First-principles data

vdW-DF-cx gives SrNiRuGe2 (I-4m2) (-0.8% biaxial strain in the (100) plane) a near-Fermi-level density of states (DOS, window half-width ≈ 0.2 eV) of 0.380 states/eV per atom.
DFT-HSE06 gives PSc₂Se (Pmmn) a near-Fermi-level density of states (DOS, window half-width ≈ 0.2 eV) of 0.255 states/eV per atom, a G_VRH of 64.64 GPa, a polycrystalline Young's modulus (Hill) of 157.9 GPa, a Voigt-Reuss-Hill Poisson ratio ν_VRH of 0.222, a polycrystalline P-wave velocity of 6.505 km s⁻¹ and a transverse wave speed c_T in a polycrystalline solid of 3.889 km s⁻¹.
DFT-r2SCAN predicts that Al₂MoRh₃ (P4/mmm) (+1.5% strain along the [001] axis, no transverse cell relaxation) (remark: doubtful: the average over energy may be far from the value at the Fermi level itself, and can even change the other way) has a near-Fermi-level density of states (DOS, window half-width ≈ 0.2 eV) of 0.386 states/eV per atom.
AM05 predicts that La₃MgO (Pm3̄m) has a near-Fermi-level density of states (DOS, window half-width ≈ 0.2 eV) of 0.780 states/eV per atom.
AM05 gives AlInMgSc (Pmmm) a near-Fermi-level density of states (DOS, window half-width ≈ 0.2 eV) of 0.332 states/eV per atom and a mean magnitude of the group velocity on the Fermi surface of 7.088 10⁵ m/s.
DFT-HSE06 gives TiZrTaSe6 (P3m1) a near-Fermi-level density of states (DOS, window half-width ≈ 0.2 eV) of 0.290 states/eV per atom.
DFT (LDA) predicts that Cu₂La₂PbSn (P6̄m2) ((0001) in-plane biaxial strain of +1.6%) has a near-Fermi-level density of states (DOS, window half-width ≈ 0.2 eV) of 0.331 states/eV per atom, a strain energy of 5.379 meV atom⁻¹ and an average of the two in-plane principal stresses (tension taken as positive) of 2.168 GPa.
DFT-PBEsol predicts that Lu₃O (P6₃/mcm) has a near-Fermi-level density of states (DOS, window half-width ≈ 0.2 eV) of 0.905 states/eV per atom, a G_VRH of 48.06 GPa, a polycrystalline Young's modulus (Hill) of 119.1 GPa, an elastic modulus C11 of 134.6 GPa, an elastic modulus C12 of 53.18 GPa and an elastic modulus C13 of 39.78 GPa.
SCAN+rVV10 gives Ni₇V (Fm3̄m) ((001) in-plane biaxial strain of +2%) a near-Fermi-level density of states (DOS, window half-width ≈ 0.2 eV) of 0.868 states/eV per atom, a spin polarization near E_F of -75.13 % and a max. atomic spin moment m_s of 0.975 Bohr magnetons.
DFT-PBEsol predicts that Ba₃Sn₄Zn₂ (C2/m) ((001) in-plane biaxial strain of +2%) has a near-Fermi-level density of states (DOS, window half-width ≈ 0.2 eV) of 0.291 states/eV per atom, a strain energy of 6.853 meV atom⁻¹ and an average of the two in-plane principal stresses (tension taken as positive) of 1.684 GPa.
r2SCAN+SOC predicts that AgAl₂Ba (R3̄m) (in the BaAgZn₂ lattice) has a near-Fermi-level density of states (DOS, window half-width ≈ 0.2 eV) of 0.787 states/eV per atom and a mean magnitude of the group velocity on the Fermi surface of 3.894 10⁵ m/s.
DFT-r2SCAN gives rutile-type PdF2 (P42/mnm) a near-Fermi-level density of states (DOS, window half-width ≈ 0.2 eV) of 0.851 states/eV per atom.
DFT-PBEsol predicts that Ni₃Sn₄ (P3̄m1) (in the Ge₃Sn₄ lattice) (remark: doubtful: the average over energy may be far from the value at the Fermi level itself, and can even change the other way) has a near-Fermi-level density of states (DOS, window half-width ≈ 0.2 eV) of 0.602 states/eV per atom.
r2SCAN-L predicts that CdMnNi₆ (P6̄m2) has a near-Fermi-level density of states (DOS, window half-width ≈ 0.2 eV) of 0.795 states/eV per atom, a spin polarization near E_F of -50.87 % and a max. atomic spin moment m_s of 3.594 Bohr magnetons.
DFT-r2SCAN gives Ni2Ag3Cu2 (C2/m) a near-Fermi-level density of states (DOS, window half-width ≈ 0.2 eV) of 0.463 states/eV per atom.
TM gives Fe₂Hf (Fd3̄m) (parallel magnetic moments) a near-Fermi-level density of states (DOS, window half-width ≈ 0.2 eV) of 0.623 states/eV per atom, a spin polarization near E_F of 5.84 % and a max. atomic spin moment m_s of 1.869 Bohr magnetons.
LAK predicts that Cr₃Sn (Pm3̄n) (in the Cr₃Al lattice) has a near-Fermi-level density of states (DOS, window half-width ≈ 0.2 eV) of 0.777 states/eV per atom and a max. atomic spin moment m_s of 0.000 Bohr magnetons.
DFT-r2SCAN predicts that Au2SnSb2 (R-3m) (-3% biaxial strain in the (0001) plane) has a near-Fermi-level density of states (DOS, window half-width ≈ 0.2 eV) of 0.453 states/eV per atom, a strain energy of 7.681 meV atom⁻¹ and an average of the two in-plane principal stresses (tension taken as positive) of -1.459 GPa.
optB88-vdW predicts that AuCu2In2 (I4mm) has a near-Fermi-level density of states (DOS, window half-width ≈ 0.2 eV) of 0.350 states/eV per atom.
DFT-r2SCAN gives VRh3 (Pm-3m) (-1.6% biaxial strain in the (001) plane) (remark: doubtful: the average over energy may be far from the value at the Fermi level itself, and can even change the other way) a near-Fermi-level density of states (DOS, window half-width ≈ 0.2 eV) of 0.552 states/eV per atom.
DFT-PBEsol predicts that CN₃Nb₃Ti (R3m) has a near-Fermi-level density of states (DOS, window half-width ≈ 0.2 eV) of 0.391 states/eV per atom.
WC gives TaPt (Pm-3m) a near-Fermi-level density of states (DOS, window half-width ≈ 0.2 eV) of 1.369 states/eV per atom and a mean magnitude of the group velocity on the Fermi surface of 4.476 10⁵ m/s.
optB86b-vdW predicts that CdPbSTe (I4̄m2) has a near-Fermi-level density of states (DOS, window half-width ≈ 0.2 eV) of 0.102 states/eV per atom.
PBEsol+SOC gives hexagonal MoP ((112̄0) in-plane biaxial strain of -1%) a near-Fermi-level density of states (DOS, window half-width ≈ 0.2 eV) of 0.390 states/eV per atom, a mean magnitude of the group velocity on the Fermi surface of 6.211 10⁵ m/s, a strain energy of 4.322 meV atom⁻¹ and an average of the two in-plane principal stresses (tension taken as positive) of -4.924 GPa.